Computed values

Q: What does SevenNet-0+D3(BJ) (machine-learned potential) give for Cs₂Na₂ZrSe₄ (C222, orthorhombic) (remark: without LO-TO splitting)?
A: The highest-frequency Γ mode without LO–TO splitting is 269 cm-1.

Q: What does GGA-PBEsol give for ordered Mg₀.₆Hg₀.₄Se (I-4m2, tetragonal) (-0.75% biaxial strain in the (001) plane)?
A: The mean atomic volume is 27.2 Å³/atom.

Q: What does HSE give for CoIn₂ (Fm-3m, cubic) (remark: doubtful: a missing or small moment may come from starting with too little spin, or none)?
A: The frequency of the lowest Γ-point optical mode (negative values denote imaginary frequencies) is 148.9 cm-1.

Q: What does r²SCAN give for SrCuO₂ (Cmcm, orthorhombic) (at 5 GPa)?
A: The density of states within about 0.2 eV of the Fermi energy is 0.166 states/eV per atom.